DFT results

antiparallel ZnBr₂ bilayer (CdI₂ structure type) for the AbC AcB-to-AbC BaC sliding transition, bottom-up stacking notation, uppercase anions by optB86b-vdW (remark: not checked against measurements; sensitive to the choice of valence shells) => line energy of a shear domain wall in the Frenkel-Kontorova model 0.393 eV/nm, Frenkel-Kontorova tensile soliton energy 0.706 eV/nm, tensile domain wall thickness in the FK model 5.53 nm
two-layer WSSe stack with atomic planes S, W, Se, Se, W, S from bottom to top, under interlayer sliding from AbA BcB into AbA CaC stacking, with +4% biaxial strain applied, stacking notation starts at the bottom, capitals mark anions by optB86b-vdW (remark: not checked against measurements; sensitive to the choice of valence shells) => line energy of a shear domain wall in the Frenkel-Kontorova model 0.859 eV/nm, Frenkel-Kontorova tensile soliton energy 1.361 eV/nm, tensile domain wall thickness in the FK model 5.93 nm